[ωB97M-V/SMD//B3LYP-D4 with no outer waters] neutral complex [TiO(H3SiO4)2(H2O)3] in water, distorted octahedral, singlet, ligand bound by 2 O, protonated at O ×6; ligand, in any protonation state: silicate: E(HOMO) = -10.625 eV, lowest virtual orbital energy εL (possibly a diffuse state) = 0.425 eV, continuum-model energy of solvation = -261.4 kJ/mol, μ = 16.41 D
[ωB97X-D3(BJ)] gas-phase formation of MoH(O)2I and SiHCl2I from MoO2I2 and SiH2Cl2 via ligand exchange: new Mo–H bond length in the first product = 1.70 Å, Mo-H Mayer BO (bond formed, product 1) = 0.93, Hirshfeld atomic charge of molybdenum in product 1 = 0.79 e, length of the newly formed Si–I bond in the second product = 2.40 Å, MBO(Si–I) for the new bond in the second product = 1.21, Hirshfeld charge on Si in the second product = 0.30 e
[r²SCAN on HSE06 geometries] 3C-SiC (space group F-43m), F on C's site, 3C polytype, charge +2, spin 1/2, about C3v symmetry, nucleus: Si with 1 F at 1.82 Å and 3 C at 1.83 Å, 3.54 Å from the atom with the most spin (remark: probably depends on the cell's size; the isotropic part lacks core polarization): isotropic hyperfine interaction with the ²⁹Si nucleus = -12.0 MHz, b(²⁹Si) (A∥ = a + 2b) = -5.33 MHz
[HSE06 on r²SCAN+rVV10 geometries] Ca/Nb co-doped zinc-blende GaN (4.17% Ca and 2.08% Nb, as fractions of cation sites), fully relaxed, single Ga45Ca2NbN48 SQS (remark: not checked against measurements): valence band offset relative to the wurtzite phase (anion-aligned) = 0.42 eV, conduction band minimum relative to that of the wurtzite phase, anion-aligned = -0.19 eV
[r²SCAN ΔSCF on r²SCAN+rVV10 geometries] bare W(110) slab, Ru atom (in C8H10O2Ru; bonded to 6 C, and to W of the surface) of the adsorbed product of the step Ru(dmbd)(CO)3 → Ru(dmbd)(CO)2* + CO* (dmbd = 2,3-dimethylbutadiene), adsorbate coverage of 0.88 per nm² (remark: not checked against measurements; the product may have lower forms; less sure for a transition metal in a compound): core-level Ru 3d5/2 binding-energy shift (relative to Ru bonded to 7 C in gaseous Ru(dmbd)(CO)3, after adding the adsorbate-free surface's work function) = -2.54 eV, initial-state part of the Ru 3d5/2 shift (relative to Ru bonded to 7 C in gaseous Ru(dmbd)(CO)3, after adding the adsorbate-free surface's work function) = -0.03 eV, final-state (screening) part of the Ru 3d5/2 shift (relative to Ru bonded to 7 C in gaseous Ru(dmbd)(CO)3, after adding the adsorbate-free surface's work function) = -2.51 eV
[RPBE on PBEsol geometries] Pd (space group Fm-3m), 1/2⟨110⟩ pure edge dislocation, b = 1/2⟨110⟩, line direction ⟨112⟩, slip plane (111), periodic dislocation dipole, core separation 24 Å (remark: not checked against measurements): line energy of the dislocation, sum of core energy and elastic strain energy = 0.575 eV/Å
[r²SCAN-D4//ωB97X-D3(BJ)] gaseous Mn(CO)2, name: dicarbonylmanganese (remark: not checked against measurements): IP_vert = 7.42 eV, vertical electron affinity (VEA) = 0.47 eV
[LDA] polar orthorhombic (Pca21) HfO2 with Ti on 6.25% of the cation sites, (111) film at -3% biaxial strain, one quasi-random Hf30Ti2O64 cell, uniform polarization reversal through the tetragonal structure (remark: not checked against measurements): barrier height for polarization switching = 47.8 meV per formula unit, energy difference between the reversed and initial states at fixed dopant positions = -3.0 meV per formula unit, spontaneous polarization Ps (half the switched charge along c) = 63.4 μC/cm2
[r²SCAN+rVV10] one Cr atom on free-standing monolayer 1T-HfS2 with two S vacancies, one in each face and as close as they can be, where it lands (remark: this method missed its lab check): atom-to-midplane distance of the sheet = 1.74 Å
[ωB97M-V//PBE0-D3(BJ)] gaseous IrI3 (remark: a ground state's spin is unsure): ground-state 2S+1 = 3
[harmonic transition-state theory on RPBE//rev-vdW-DF2] bond-breaking step MoF6* → MoF5* + F* on hydrogen-precovered molybdenum (321), 10.8 H nm⁻², supercell area of 1.11 nm² (remark: an adsorbed state may be short-lived; a ligand has nearly left the adsorbed molecule; may be too fast, as any rise to the separated fragments isn't counted; further bonds break past the saddle): 200 °C forward rate constant, log10(k/s⁻¹) = 12.5, 300 °C forward rate constant, log10(k/s⁻¹) = 12.5, 400 °C forward rate constant, log10(k/s⁻¹) = 12.5
[HSE06] Pt5AgSi (space group P4/mmm), cell and coordinates from the r²SCAN meta-GGA: Fermi velocity averaged over the Fermi surface = 7.60 ×10⁵ m/s
[CCSD(T)//ωB97X-D3(BJ)] dissociative electron attachment to gas-phase FeF(CO) yielding F⁻ and Fe(CO) (remark: not checked against measurements; a ground state's spin is unsure): thermochemical threshold at 0 K = 2.49 eV
[DLPNO-CCSD(T)/CBS//B3LYP-D4 plus ωB97M-V/SMD solvation] Si-O bond cleavage in Si(OH)3-OH by HCl in aqueous solution, reactants plus 3 explicit H2O, preformed etchant complex conc. 1 M, associative mechanism (remark: this method missed its lab check): ΔGRC relative to isolated reactants (T = 25 °C) = 12.8 kJ/mol, G(TS1) − ΣG(isolated reactants) at 25 °C (Si–Cl bond formation and 2 H transfers) = 56.1 kJ/mol, Gibbs free energy of the intermediate (adduct) relative to the separated reactants at 25 °C = 51.6 kJ/mol, ΔG_TS2 relative to the free reactants (Si-O breaking, T = 25 °C) = 70.4 kJ/mol, ΔG of the product complex vs. separated reactants (25 °C) = 33.6 kJ/mol
[CCSD(T)//ωB97X-D3(BJ)] the gas-phase ion-pair formation e⁻ + AsBr → As⁺ + Br⁻ + e⁻ (remark: not checked against measurements; an atom's spin-orbit lowering may be too small): thermochemical threshold at 0 K = 8.99 eV
[r²SCAN+rVV10//rev-vdW-DF2] the reaction cyclo[CH2CH2CH2CH2CH]* → cyclo[CH2CH2CH2CHCH]* + H* on Co(0001) (remark: the same calculation in rev-vdW-DF2 missed its lab check): activation barrier relative to the adsorbed reactant = 0.15 eV
[harmonic transition-state theory on rev-vdW-DF2] the reaction CH2* → CH* + H* on Rh(211) (remark: this method missed its lab check on barriers): 200 °C forward rate constant, log10(k/s⁻¹) = 11.4, 300 °C forward rate constant, log10(k/s⁻¹) = 11.6, 400 °C forward rate constant, log10(k/s⁻¹) = 11.8, log10(k_rev/s⁻¹) at 300 °C, per site at unit coverages = 6.1
[LDA] layered hexagonal (held flat) ZnO with Be on 41.7% of the cation sites, stress-free, one quasi-random Zn28Be20O48 cell (remark: the same calculation in HSE06 missed its lab check): theoretical bandgap (counting any defect levels) = 2.26 eV
[LAK on r²SCAN geometries] amorphous In-Zn-O with In:Zn = 1:1, O atom (bonded to 3 In and 1 Zn at 1.96 to 2.54 Å), sample 1, generated by quenching, no defect introduced (remark: such values missed their lab check; a learned potential made the glass): nuclear quadrupole coupling constant C_Q of ¹⁷O = 2.67 MHz
[r²SCAN-D4//PBE0-D3(BJ)] gas-phase reaction GaMe3(thf) → GaMe3 + THF, thf: tetrahydrofuran (remark: this method missed its lab check): enthalpy of bond dissociation at 298 K = 60.8 kJ/mol
[harmonic transition-state theory on rev-vdW-DF2] the reaction SiOH* → OH* + Si* on Si-terminated hexagonal MoSi2(10-11) (remark: this method missed its lab check on barriers): 200 °C forward rate constant, log10(k/s⁻¹) = 3.3, 300 °C forward rate constant, log10(k/s⁻¹) = 4.9, 400 °C forward rate constant, log10(k/s⁻¹) = 6.0, log10(k_rev/s⁻¹) at 300 °C, per site at unit coverages = 4.5
[r²SCAN] B3 AlAs, nearest-neighbor H_i–O_As pair, charge 0, Cs symmetry, local vibrational mode: the 4th highest of 10 found about its light atoms (remark: further local modes may be missing): harmonic wavenumber = 537 cm⁻¹, harmonic wavenumber after ¹⁶O → ¹⁸O isotopic substitution of the defect's oxygen = 516 cm⁻¹
[r²SCAN] Li3Ga2 (space group R-3m), cell and coordinates from the r²SCAN meta-GGA: G/A (ballistic) across (0001) = 0.426 ×10¹⁵ S/m², G/A (ballistic) across (10-10) = 0.498 ×10¹⁵ S/m², G/A (ballistic) across (11-20) = 0.495 ×10¹⁵ S/m², G/A (ballistic) across (10-11) = 0.482 ×10¹⁵ S/m²
[optB88-vdW//r²SCAN+rVV10] amorphous SiO2 with 4.1 OH/nm², reaction AcOH → OAc* + H* (by O-H scission, opening one of the surface's Si-O bonds; AcOH = acetic acid), surface cell area 1.45 nm² (remark: not checked against measurements; one patch of a glass that a learned potential made; the slab has a lower form): reaction energy with the products still adsorbed, referenced to the separated reactants = -0.83 eV